## zinc(II) selenide, Au(Zn), charge -1, atom: Se with 3 Zn at 2.41 Å and 1 Au at 2.58 Å, 2.6 Å from the defect
PBEsol ΔSCF on r2SCAN geometries results
remark: such values missed their lab check, which had only other elements
Se 3d BE shift vs. pristine crystal: -0.62 eV